First-principles data

| compound | symmetry | theory | remark | result |
|---|---|---|---|---|
| Sr₅Mo₂N₇ | P1̄ | HSE06 + SOC | - | thermoelectric power of the undoped crystal at 900 K -998 μV K⁻¹ |
| K2U2O7 | P21/c | r²SCAN + SOC | - | thermoelectric power of the undoped crystal at 900 K -48 μV K⁻¹ |
| Ga₂Te₂Se | Cc | r²SCAN + SOC | - | thermopower S (undoped, best-conducting direction, 600 K) -791 μV K⁻¹; Seebeck coeff. (intrinsic, 2nd most conductive direction, 600 K) -386 μV K⁻¹ |
| TiGeO₄ | P2₁/c | r²SCAN + SOC | - | thermoelectric power of the undoped crystal at 900 K -4 μV K⁻¹ |
| BaMg₃Sn₂ | C2/m | r²SCAN + SOC | The undoped crystal's own electrons and holes change the coefficient by 10 μV/K or more up to 10²¹ per cm³ at 300 K, up to 10²¹ at 600 K and up to 10²¹ at 900 K, and the second set's often at heavier doping and lower temperature too. Those values hang on the overlap, and on giving electrons and holes the same relaxation time. r2SCAN can close a real gap. HSE06 gives these bands no gap | thermopower S (undoped, best-conducting direction, 300 K) 12 μV K⁻¹; thermopower S (undoped, best-conducting direction, 600 K) 20 μV K⁻¹; Seebeck coeff. (intrinsic, 2nd most conductive direction, 600 K) 9 μV K⁻¹; Seebeck coeff. (intrinsic, 2nd most conductive direction, 900 K) 0 μV K⁻¹ |
| W₃Te₂Se₄ | P6̄m2 | r²SCAN + SOC | The undoped crystal's own electrons and holes change the coefficient by 10 μV/K or more up to 10¹⁸ per cm³ at 600 K and up to 10¹⁹ at 900 K, and the second set's often at heavier doping and lower temperature too. Those values, of which some even have their sign reversed, hang on the gap, and on giving electrons and holes the same relaxation time. r2SCAN usually makes a gap too narrow. HSE06 gives these bands a gap of 0.77 eV | thermoelectric power of the undoped crystal parallel to the c axis at room temperature -1186 μV K⁻¹ |
| Ba5Sb2OSe | P4/mmm | HSE06 + SOC | - | thermoelectric power of the undoped crystal at 600 K -23 μV K⁻¹; thermoelectric power of the undoped crystal at 900 K -38 μV K⁻¹ |
| Ba₃BN₃ | P4/mmm | HSE06 + SOC | - | Seebeck coefficient Sa of the undoped material at 600 K -296 μV K⁻¹; thermoelectric power of the undoped crystal parallel to the c axis at 600 K -1046 μV K⁻¹ |
| orthorhombic Sb2Se3 | Pnma | HSE06 + SOC | - | thermoelectric power of the undoped crystal at 600 K -535 μV K⁻¹ |
| Ba₃Si₂As₄ | C2/c | HSE06 + SOC | - | thermoelectric power of the undoped crystal at 600 K -701 μV K⁻¹ |
| TeSe₂ | R3̄m | HSE06 + SOC | - | thermoelectric power of the undoped crystal parallel to the c axis at room temperature -108 μV K⁻¹ |
| 1T-HfS2 | P-3m1 | r²SCAN + SOC | The undoped crystal's own electrons and holes change the coefficient by 10 μV/K or more up to 10¹⁸ per cm³ at 900 K, and the second set's often at heavier doping and lower temperature too. Those values hang on the gap, and on giving electrons and holes the same relaxation time. r2SCAN usually makes a gap too narrow. HSE06 gives these bands a gap of 1.84 eV | Seebeck coefficient Sa of the undoped material at 600 K -815 μV K⁻¹; Seebeck coefficient Sa of the undoped material at 900 K -503 μV K⁻¹; thermoelectric power of the undoped crystal parallel to the c axis at 600 K 1026 μV K⁻¹ |